Calculated properties

HfBa2Se4 (space group P2_1/m), Lu incorporated on the Hf sublattice, 1 in 4
functional: HSE06 hybrid DFT
remark: doubtful: it includes the strain energy of another functional's geometry
energy of substitution: 1.22 eV

In3Au13 (space group P-6m2)
functional: GGA-PBEsol
remark: doubtful
D(E) averaged from about 0.4 eV below to about 0.4 eV above EF: 0.291 states/eV per atom

AgCuGa (space group P-6m2), neutral Ag-on-Cu antisite, 36-atom cell, from the pure elements
functional: r2SCAN meta-GGA
formation enthalpy: 0.09 eV

Pt2CuZn (space group I4/mmm), (100) surface, 4.0 Å film
functional: r²SCAN+SOC
D(E) averaged from about 0.2 eV below to about 0.2 eV above EF: 0.583 states/eV per atom

Ga5P3Se3 (space group Pm), S incorporated on the Se sublattice (2-fold site), 1 in 9
functional: r2SCAN meta-GGA
lattice parameter a: 3.854 Å
b-axis lattice constant: 11.53 Å
c-axis lattice parameter: 5.507 Å
average distance from the dopant site to its 2 nearest neighbors: 2.226 Å
relative variation of the volume per atom: -0.607 %

Nb3SBr7 (space group P3m1), ultrathin sheet, 2 layers
functional: MACE-MPA-0+D3(BJ) (machine-learned potential)
cleavage energy Ecl: 0.33 J/m²

Al6RhGe2 (space group P31m), neutral Rh-on-Ge antisite defect, 54-atom cell
functional: HISS
D(E) averaged from about 0.4 eV below to about 0.4 eV above EF: 0.211 states/eV per atom

(010) BiAuCaSe3 surface (space group P2_1/m), 8.1 Å film
functional: GGA-PBEsol
valence band maximum below the vacuum level: 5.02 eV

WMo3S6Se2 (space group Imm2)
functional: HSE06+D3(BJ)
computed width of the largest electronic gap close to EF: 1.108 eV
computed E_gap (HOMO-LUMO): 1.108 eV

SnIn6Au2 (space group P-3m1), neutral Au vacancy defect, 36-atom cell, from the pure elements
functional: PET-MAD-S 1.6 (machine-learned potential)
formation enthalpy: 1.05 eV

Co2Mo2W (space group I4mm)
functional: PET-OMat-S (machine-learned potential)
remark: without LO-TO splitting
maximum zone-center phonon frequency (no LO-TO splitting): 242 cm^-1

As (space group P-3m1), neutral vacancy, 36-atom cell
functional: rVV10
D(E) averaged from about 0.4 eV below to about 0.4 eV above EF: 0.223 states/eV per atom

Ni5Al (space group P-62m), (10-10) surface, 7.4 Å film
functional: HISS
remark: doubtful: it includes the strain energy of another functional's geometry
surface energy γ: 1.29 J/m²

Tl2Na3Br5 (space group C2/m)
functional: PET-MAD-S 1.6 (machine-learned potential)
Hill shear modulus: 8.78 GPa
Hill-averaged Young's modulus: 22.89 GPa
Voigt-Reuss-Hill Poisson ratio ν_VRH: 0.303
longitudinal wave velocity of the polycrystalline aggregate: 2.582 km s⁻¹
transverse wave speed cT in a polycrystalline solid: 1.373 km s⁻¹
Debye temperature from elastic constants: 145.0 K

Pd2SeS (space group P4_2)
functional: GGA-PBEsol
mean atomic volume: 18.2 A^3/atom

AlGaO3 (space group R3c)
functional: WC
ΔEf: -2.49 eV per atom

InAsS4 (space group I-4), Zn incorporated on the In sublattice, 1 in 5
functional: SevenNet-l3i5 (machine-learned potential)
energy of substitution: 0.60 eV

Pd3S (space group Cmcm), (100) surface, 11.0 Å film
functional: v2-sregTM
WF: 4.23 eV

Cd6Se5Te (space group P31m)
functional: PET-OMAD-S (machine-learned potential)
C44: 12.10 GPa
Voigt-Reuss-Hill Poisson ratio ν_VRH: 0.370
longitudinal wave velocity of the polycrystalline aggregate: 3.431 km s⁻¹
transverse wave speed cT in a polycrystalline solid: 1.560 km s⁻¹
Debye temperature from elastic constants: 170.3 K

Al8Fe4Hf (space group I4/mmm)
functional: PBEsol+DMFT
largest persistent d-electron local moment in the paramagnet: 0.929 μ_B
largest instantaneous d-electron local moment: 1.878 μ_B

Ga2In2PSb3 (space group R-3m)
functional: GGA-PBEsol
wavenumber of the lowest-lying optical phonon at the Brillouin zone centre (negative if imaginary): 40.73 cm^-1

Sn2Hg2Ag4Se7S (space group Pm)
functional: MS-PBEl
remark: doubtful: it includes the strain energy of another functional's geometry
E_mix (ref. Ag2HgSnSe4 and Ag2HgSnS4, both Pmn21): 0.308 meV atom⁻¹

mitrofanovite Pt3Te4 (space group R-3m)
functional: rev-vdW-DF2
D(E) averaged from about 0.4 eV below to about 0.4 eV above EF: 0.335 states/eV per atom

LiF2H (space group P63/mmc), neutral H vacancy, 32-atom cell
functional: HSE06 hybrid DFT
average outward breathing displacement of the defect's nearest neighbours: -0.157 Å
maximum atomic displacement in the host lattice: 0.157 Å